an isolated pair of neutral Re and Bi atoms, lowest electronic state found, head-on collision, by centre-of-mass energy
functional: scalar-relativistic CCSD(T)
remark: not checked against measurements; lacks spin-orbit coupling, which matters here
minimum interatomic separation R_min in a collision at 1 eV: 2.114 angstrom
minimum interatomic separation R_min in a collision at 3 eV: 2.015 angstrom
minimum interatomic separation R_min in a collision at 10 eV: 1.833 angstrom
minimum interatomic separation R_min in a collision at 30 eV: 1.606 angstrom
minimum interatomic separation R_min in a collision at 100 eV: 1.311 angstrom

isolated Na⁰–Kr⁰ atom pair, collision: head-on, energy: CM frame, electronic state: lowest found
functional: scalar-relativistic Hartree-Fock
remark: not checked against measurements
minimum interatomic separation R_min in a collision at 1000 eV: 0.4678 angstrom
minimum interatomic separation R_min in a collision at 3000 eV: 0.3062 angstrom

isolated Ne⁰–Rh⁰ atom pair, collision: head-on, energy: CM frame, electronic state: lowest found
functional: scalar-relativistic Hartree-Fock
remark: not checked against measurements
minimum interatomic separation R_min in a collision at 1000 eV: 0.482 angstrom
minimum interatomic separation R_min in a collision at 3000 eV: 0.3156 angstrom

isolated S⁰–Cd⁰ atom pair, collision: head-on, energy: CM frame, electronic state: lowest found
functional: scalar-relativistic CCSD(T)
remark: not checked against measurements
minimum interatomic separation R_min in a collision at 1 eV: 1.853 angstrom
minimum interatomic separation R_min in a collision at 3 eV: 1.737 angstrom
minimum interatomic separation R_min in a collision at 10 eV: 1.539 angstrom
minimum interatomic separation R_min in a collision at 30 eV: 1.301 angstrom
minimum interatomic separation R_min in a collision at 100 eV: 1.024 angstrom
minimum interatomic separation R_min in a collision at 300 eV: 0.798 angstrom

isolated Fe⁰–Ni⁰ atom pair, collision: head-on, energy: CM frame, electronic state: lowest found
functional: scalar-relativistic Hartree-Fock
remark: not checked against measurements
minimum interatomic separation R_min in a collision at 3 eV: 1.967 angstrom
minimum interatomic separation R_min in a collision at 10 eV: 1.538 angstrom
minimum interatomic separation R_min in a collision at 30 eV: 1.226 angstrom
minimum interatomic separation R_min in a collision at 100 eV: 0.937 angstrom
minimum interatomic separation R_min in a collision at 300 eV: 0.717 angstrom
minimum interatomic separation R_min in a collision at 1000 eV: 0.521 angstrom

isolated Li⁰–Mn⁰ atom pair, collision: head-on, energy: CM frame, electronic state: lowest found
functional: scalar-relativistic MP2
remark: not checked against measurements
minimum interatomic separation R_min in a collision at 3000 eV: 0.1468 angstrom

isolated Rb⁰–Lu⁰ atom pair, collision: head-on, energy: CM frame, electronic state: lowest found
functional: scalar-relativistic LDA
remark: not checked against measurements
minimum interatomic separation R_min in a collision at 1000 eV: 0.682 angstrom
minimum interatomic separation R_min in a collision at 3000 eV: 0.504 angstrom

isolated Co⁰–Hg⁰ atom pair, collision: head-on, energy: CM frame, electronic state: lowest found
functional: scalar-relativistic r²SCAN
remark: not checked against measurements; r2SCAN's free Co atom has a configuration that isn't the lowest in CCSD(T)
minimum interatomic separation R_min in a collision at 1 eV: 2.036 angstrom
minimum interatomic separation R_min in a collision at 3 eV: 1.885 angstrom
minimum interatomic separation R_min in a collision at 10 eV: 1.657 angstrom
minimum interatomic separation R_min in a collision at 30 eV: 1.411 angstrom
minimum interatomic separation R_min in a collision at 100 eV: 1.127 angstrom

isolated Cu⁰–Tc⁰ atom pair, collision: head-on, energy: CM frame, electronic state: lowest found
functional: scalar-relativistic LDA
remark: not checked against measurements
minimum interatomic separation R_min in a collision at 1000 eV: 0.605 angstrom
minimum interatomic separation R_min in a collision at 3000 eV: 0.4304 angstrom

isolated Zn⁰–Tl⁰ atom pair, collision: head-on, energy: CM frame, electronic state: lowest found
functional: scalar-relativistic LDA
remark: not checked against measurements; lacks spin-orbit coupling, which matters here
minimum interatomic separation R_min in a collision at 1 eV: 2.068 angstrom
minimum interatomic separation R_min in a collision at 3 eV: 1.904 angstrom
minimum interatomic separation R_min in a collision at 10 eV: 1.666 angstrom
minimum interatomic separation R_min in a collision at 30 eV: 1.423 angstrom
minimum interatomic separation R_min in a collision at 100 eV: 1.153 angstrom

an isolated pair of neutral Cr and Xe atoms, lowest electronic state found, head-on collision, by centre-of-mass energy
functional: scalar-relativistic Hartree-Fock
remark: not checked against measurements
minimum interatomic separation R_min in a collision at 1 eV: 2.576 angstrom
minimum interatomic separation R_min in a collision at 3 eV: 2.187 angstrom
minimum interatomic separation R_min in a collision at 10 eV: 1.821 angstrom
minimum interatomic separation R_min in a collision at 30 eV: 1.498 angstrom
minimum interatomic separation R_min in a collision at 100 eV: 1.159 angstrom
minimum interatomic separation R_min in a collision at 300 eV: 0.883 angstrom

an isolated pair of neutral Ca and Tc atoms, lowest electronic state found, head-on collision, by centre-of-mass energy
functional: scalar-relativistic LDA
remark: not checked against measurements
minimum interatomic separation R_min in a collision at 1000 eV: 0.572 angstrom
minimum interatomic separation R_min in a collision at 3000 eV: 0.3923 angstrom

isolated As⁰–Sr⁰ atom pair, collision: head-on, energy: CM frame, electronic state: lowest found
functional: scalar-relativistic CCSD(T)
remark: not checked against measurements
minimum interatomic separation R_min in a collision at 1000 eV: 0.617 angstrom
minimum interatomic separation R_min in a collision at 3000 eV: 0.4339 angstrom

isolated H⁰–Cr⁰ atom pair, collision: head-on, energy: CM frame, electronic state: lowest found
functional: scalar-relativistic LDA
remark: not checked against measurements
minimum interatomic separation R_min in a collision at 1000 eV: 0.1474 angstrom
minimum interatomic separation R_min in a collision at 3000 eV: 0.0715 angstrom

isolated Sr⁰–In⁰ atom pair, collision: head-on, energy: CM frame, electronic state: lowest found
functional: scalar-relativistic CCSD(T)
remark: not checked against measurements
minimum interatomic separation R_min in a collision at 1 eV: 2.565 angstrom
minimum interatomic separation R_min in a collision at 3 eV: 2.256 angstrom
minimum interatomic separation R_min in a collision at 10 eV: 1.882 angstrom
minimum interatomic separation R_min in a collision at 30 eV: 1.543 angstrom
minimum interatomic separation R_min in a collision at 100 eV: 1.201 angstrom
minimum interatomic separation R_min in a collision at 300 eV: 0.934 angstrom

isolated Si⁰–Cu⁰ atom pair, collision: head-on, energy: CM frame, electronic state: lowest found
functional: scalar-relativistic r²SCAN
remark: not checked against measurements
minimum interatomic separation R_min in a collision at 1000 eV: 0.4612 angstrom
minimum interatomic separation R_min in a collision at 3000 eV: 0.3077 angstrom

isolated Kr⁰–Re⁰ atom pair, collision: head-on, energy: CM frame, electronic state: lowest found
functional: scalar-relativistic ωB97M-V
remark: not checked against measurements; lacks spin-orbit coupling, which matters here
minimum interatomic separation R_min in a collision at 1 eV: 2.550 angstrom
minimum interatomic separation R_min in a collision at 3 eV: 2.150 angstrom
minimum interatomic separation R_min in a collision at 10 eV: 1.784 angstrom
minimum interatomic separation R_min in a collision at 30 eV: 1.489 angstrom
minimum interatomic separation R_min in a collision at 100 eV: 1.188 angstrom

isolated C⁰–Fe⁰ atom pair, collision: head-on, energy: CM frame, electronic state: lowest found
functional: scalar-relativistic LDA
remark: not checked against measurements
minimum interatomic separation R_min in a collision at 1 eV: 1.121 angstrom
minimum interatomic separation R_min in a collision at 3 eV: 1.085 angstrom
minimum interatomic separation R_min in a collision at 10 eV: 0.997 angstrom
minimum interatomic separation R_min in a collision at 30 eV: 0.860 angstrom
minimum interatomic separation R_min in a collision at 100 eV: 0.684 angstrom
minimum interatomic separation R_min in a collision at 300 eV: 0.517 angstrom

isolated F⁰–Re⁰ atom pair, collision: head-on, energy: CM frame, electronic state: lowest found
functional: scalar-relativistic CCSD(T)
remark: not checked against measurements
minimum interatomic separation R_min in a collision at 300 eV: 0.695 angstrom
minimum interatomic separation R_min in a collision at 1000 eV: 0.4973 angstrom
minimum interatomic separation R_min in a collision at 3000 eV: 0.3396 angstrom

an isolated pair of neutral La and Os atoms, lowest electronic state found, head-on collision, by centre-of-mass energy
functional: scalar-relativistic Hartree-Fock
remark: not checked against measurements; lacks spin-orbit coupling, which matters here
minimum interatomic separation R_min in a collision at 3 eV: 1.889 angstrom
minimum interatomic separation R_min in a collision at 10 eV: 1.694 angstrom
minimum interatomic separation R_min in a collision at 30 eV: 1.493 angstrom
minimum interatomic separation R_min in a collision at 100 eV: 1.249 angstrom
minimum interatomic separation R_min in a collision at 300 eV: 1.019 angstrom

isolated Pb⁰–Bi⁰ atom pair, collision: head-on, energy: CM frame, electronic state: lowest found
functional: scalar-relativistic CCSD(T)
remark: not checked against measurements; lacks spin-orbit coupling, which matters here
minimum interatomic separation R_min in a collision at 1 eV: 2.170 angstrom
minimum interatomic separation R_min in a collision at 3 eV: 2.065 angstrom
minimum interatomic separation R_min in a collision at 10 eV: 1.867 angstrom
minimum interatomic separation R_min in a collision at 30 eV: 1.630 angstrom
minimum interatomic separation R_min in a collision at 100 eV: 1.348 angstrom

an isolated pair of neutral F and Ar atoms, lowest electronic state found, head-on collision, by centre-of-mass energy
functional: scalar-relativistic CCSD(T)
remark: not checked against measurements
minimum interatomic separation R_min in a collision at 1000 eV: 0.3593 angstrom
minimum interatomic separation R_min in a collision at 3000 eV: 0.2203 angstrom

isolated Cu⁰–Rh⁰ atom pair, collision: head-on, energy: CM frame, electronic state: lowest found
functional: scalar-relativistic LDA
remark: not checked against measurements
minimum interatomic separation R_min in a collision at 1000 eV: 0.607 angstrom
minimum interatomic separation R_min in a collision at 3000 eV: 0.4362 angstrom

isolated Ne⁰–Os⁰ atom pair, collision: head-on, energy: CM frame, electronic state: lowest found
functional: scalar-relativistic r²SCAN
remark: not checked against measurements
minimum interatomic separation R_min in a collision at 300 eV: 0.725 angstrom
minimum interatomic separation R_min in a collision at 1000 eV: 0.517 angstrom
minimum interatomic separation R_min in a collision at 3000 eV: 0.3542 angstrom